DFT results

Task: estimate the r2SCAN with HSE06 band edges result for Pr vacancy in LiPrO2 (P21/c) (remark: further charges may be stable).
Answer: unpaired electrons outside 4f shells (charge +1) 0.00, unpaired electrons outside 4f shells (charge -2) 1 and unpaired electrons outside 4f shells (charge -3) 0.00

Task: estimate the r2SCAN with HSE06 band edges result for a vacant Zr site (Va_Zr) in CaZr2TeO8 (Cmmm, orthorhombic) (in the growth that favours it most).
Answer: formation energy with Fermi level at valence band top (charge -4) 14.42 eV

Q: What does r2SCAN meta-GGA give for a (001)-oriented surface of ordered Mg0.5Hg0.5O (C2/c, monoclinic) (O termination above MgHg)?
A: The calculated gap at face is 2.42 eV.

Task: estimate the r2SCAN meta-GGA result for GdAlO3 perovskite (Pnma).
Answer: net moment 0.00 μB/atom

Q: What does r2SCAN meta-GGA give for a (102)-oriented surface of CuHg2BSe4 (I-4, tetragonal) (half a plane of Se termination above CuHg2BSe)?
A: The work function is 5.12 eV.

Q: What does r2SCAN with HSE06 band edges give for Ti replacing Nb (Ti_Nb) in cubic double perovskite Sr2AlNbO6?
A: The emission width at 300 K (electron capture at charge 0) is 0.62 eV.

Task: estimate the HSE06 hybrid DFT result for interstitial O (O_i) in Bi7Ta3O18 (P1, triclinic) (remark: further charges may be stable).
Answer: transition level above valence band (0/-2) 1.31 eV and transition level below conduction band (0/-2) 2.35 eV

Q: What does r2SCAN+rVV10 give for a random alloy of MgTe0.378Se0.622 (F-43m)?
A: The energy of formation is -1.27 eV/atom.

Q: What does HSE06 hybrid DFT give for a (01-11)-oriented surface of Ba5V5O14 (P-3m1, trigonal) (Ba termination above Ba and O, from the bulk band edges)?
A: The ionization energy is 1.65 eV.

Q: What does r2SCAN meta-GGA give for a (001)-oriented surface of Ba2SrPt (Pnna, orthorhombic) (half a plane of Sr termination above Pt)?
A: The surface energy is 0.45 J/m2.

Task: estimate the r2SCAN meta-GGA result for a (010)-oriented surface of ZrRh (Cmcm, orthorhombic) (Rh termination above Zr).
Answer: outer atoms move out from slab middle (Rh) -0.37 Å

Task: estimate the r2SCAN with HSE06 band edges result for a Ca antisite on the Al site (Ca_Al) in beta-Ca3Al2N4 (in the growth that favours it most) (remark: further charges may be stable).
Answer: formation energy with Fermi level in mid gap 2.02 eV

Q: What does r2SCAN meta-GGA give for a (100)-oriented surface of Ti3Te (I-4, tetragonal) (Ti termination above Te)?
A: The work function is 3.42 eV.

Task: estimate the r2SCAN+rVV10 result for YAlS3 (Ama2, orthorhombic).
Answer: exfoliation energy 10.2 meV/Å², exfoliation energy 25 meV/atom, exfoliation energy from a better stacking 14.4 meV/Å², layer ionisation energy 7.31 eV and layer electron affinity 4.39 eV

Q: What does r2SCAN+rVV10 with HSE06 band edges give for Al replacing Zn (Al_Zn) in ZnTe (in the growth that favours it most)?
A: The formation energy with Fermi level in mid gap is 0.31 eV.

Task: estimate the r2SCAN meta-GGA result for the Ga–Si complex (Ga_Si–Si_i) in Si (remark: Ga_Si–Si_i(+1) has rearranged away from the named sites).
Answer: binding energy (positive if they attract) (Ga_Si(-1) + Si_i(+2) → Ga_Si–Si_i(+1)) 1.68 eV

Q: What does HSE06 hybrid DFT give for the vacancy–H complex (Va_W–H_i) in tungstenite (WS2) (P63/mmc, hexagonal)?
A: The binding energy (positive if they attract) (v_W(-1) + H_i(+1) → v_W–H_i(0)) is 1.77 eV, the binding energy (positive if they attract) (v_W(-2) + H_i(+1) → v_W–H_i(-1)) is 2.24 eV and the binding energy (positive if they attract) (v_W(-2) + H_i(0) → v_W–H_i(-2)) is 2.39 eV.

Task: estimate the r2SCAN meta-GGA result for a (100)-oriented surface of β-MnB (Mn termination above B).
Answer: tensile surface stress averaged over directions 0.5 N/m

Q: What does r2SCAN with HSE06 band edges give for O vacancy in KNaSmTaO5 (P4/nmm) (site 8j at 0.02 0.02 0.67, in the growth that favours it most) (remark: further charges may be stable)?
A: The formation energy with Fermi level in mid gap is -1.17 eV.

Task: estimate the r2SCAN with HSE06 band edges result for a vacant H site (Va_H) in K2LiAlH6 (R-3m, rhombohedral) (site 18h at 0.14 0.86 0.46, in equilibrium with the phases into which the crystal would decompose).
Answer: formation energy with Fermi level in mid gap 0.31 eV

Q: What does r2SCAN meta-GGA give for the Al–N complex (Al_B–N_B) in h-BN (remark: some electrons of Al_B–N_B(-2) may be the host's own; the host may rearrange around Al_B–N_B(-2))?
A: The transition level above valence band (0/-2) is 4.12 eV.

Q: What does r2SCAN+rVV10 with HSE06 band edges give for N replacing S (N_S) in BiInS3 (Pnma, orthorhombic) (site 4c at 0.31 0.25 0.71)?
A: The transition level above valence band (+3/-1) is 0.99 eV and the transition level below conduction band (+3/-1) is 1.19 eV.

Task: estimate the r2SCAN meta-GGA result for a (10-10)-oriented surface of quartz-type BAsO4 (P3121, trigonal) (O termination above half a plane of O, B (out of BAs), As (out of BAs), half a plane of O, O and O).
Answer: surface energy 0.91 J/m2

Q: What does r2SCAN meta-GGA give for a (110)-oriented surface of Y5Ir2In4 (Pbam, orthorhombic) (In termination above Y)?
A: The work function is 3.25 eV.

Task: estimate the r2SCAN with HSE06 band edges result for Mg on Sc's site in Sr2ScGaS5 (Cmc21).
Answer: unpaired electrons (charge +1) 0.00, unpaired electrons (charge 0) 1 and unpaired electrons (charge -1) 0.00

Task: estimate the r2SCAN+rVV10 with HSE06 band edges result for a vacant C site (Va_C) in C16H17N3O4 (P-1, triclinic) (site 2i at 0.45 0.74 0.24, in equilibrium with the phases into which the crystal would decompose).
Answer: formation energy with Fermi level in mid gap 0.14 eV

Q: What does r2SCAN with HSE06 band edges give for Ge vacancy in GeSi7 (P-43m) (in the growth that favours it most)?
A: The formation energy with Fermi level in mid gap is 4.23 eV.

Task: estimate the r2SCAN meta-GGA result for a (110)-oriented surface of Heusler Rh2CuSn (Rh2CuSn termination above Rh2CuSn).
Answer: outer atoms move out from slab middle (Rh) -0.10 Å, outer atoms move out from slab middle (Cu) 0.00 Å and outer atoms move out from slab middle (Sn) 0.11 Å

Q: What does r2SCAN+rVV10 give for a randomly mixed alloy of (VxRu1−x)2O5 (x = 0.625) (Pmmn, orthorhombic)?
A: The volume is 12.0 Å³/atom.

Task: estimate the RPA+ on HSE06's orbitals result for diffusion of interstitial C in HfO2 (polar orthorhombic, q=-2) (remark: In earlier runs, with structures that HSE06 relaxed itself, its barrier was 1.23 eV, so r2SCAN's may not suit this or the later methods; this method missed its lab check).
Answer: migration barrier (along [0 0 1]) 1.20 eV

Task: estimate the r2SCAN meta-GGA result for the (110) surface of Ga3AlN4 (P-43m) (ending in Ga2N2 over GaAlN2 and, on the other side, ending in GaAlN2 over Ga2N2).
Answer: mean surface energy 2.15 J/m², filled surface states above valence top 0.23 eV, empty surface states below conduction bottom 0.18 eV and mean tensile surface stress averaged over directions -0.7 N/m

Q: What does r2SCAN with HSE06 band edges give for interstitial O in BaGeTeO6 (P312) (in the growth that favours it most)?
A: The formation energy with Fermi level in mid gap is 2.80 eV.